Calculated properties

When CrRh₃ [Pm-3m, No. 221] (+2% equibiaxial strain in (001), other strain components zero) is calculated with LDA, the average DOS within approximately ±0.2 eV of the Fermi level is 0.951 states/eV per atom, the mean carrier speed at the Fermi energy is 4.763 10⁵ m/s, the spin polarization near the Fermi level is 39.44 %, the largest single-site spin moment (m_max) is 1.483 Bohr magnetons, the magnetocrystalline anisotropy energy (positive for an easy axis) is -0.006 meV atom⁻¹ and the Ku is -0.078 MJ/m³.

We ran r2SCAN+rVV10 on VNiCl₄I₂ [C2/m, No. 12] (remark: doubtful) and found that its average DOS within approximately ±0.2 eV of the Fermi level is 0.231 states/eV per atom.

We ran r2SCAN+SOC on HfZr₂CoNi₂Al₃ [Amm2, No. 38] (under biaxial strain of -2% in the (001) plane) and found that its average DOS within approximately ±0.2 eV of the Fermi level is 0.588 states/eV per atom, its strain energy per atom is 9.155 meV atom⁻¹ and its ⟨σ∥⟩ (tension positive) is -4.843 GPa.

When Y₆Sc₂CN [P4/mmm, No. 123] (keeping the Y₆Ga₂CN lattice) is calculated with PBEsol, the average DOS within approximately ±0.2 eV of the Fermi level is 1.302 states/eV per atom.

We ran BLYP on VCr [Imma, No. 74] and found that its average DOS within approximately ±0.2 eV of the Fermi level is 0.759 states/eV per atom and its mean carrier speed at the Fermi energy is 4.332 10⁵ m/s.

We ran AM05 on Mg₂Cd₃InCu₂ [C222, No. 21] (keeping the Mg₂Cd₃AgCu₂ lattice) (remark: doubtful) and found that its average DOS within approximately ±0.2 eV of the Fermi level is 0.374 states/eV per atom.

We ran HSE06 on LaAu3Al2 [P6/mmm] and found that its average DOS within approximately ±0.2 eV of the Fermi level is 0.361 states/eV per atom.

When Mn₂Co₄AlGe [R-3m, No. 166] is calculated with optB88-vdW, the average DOS within approximately ±0.2 eV of the Fermi level is 0.390 states/eV per atom, the spin polarization near the Fermi level is 94.29 % and the largest single-site spin moment (m_max) is 2.809 Bohr magnetons.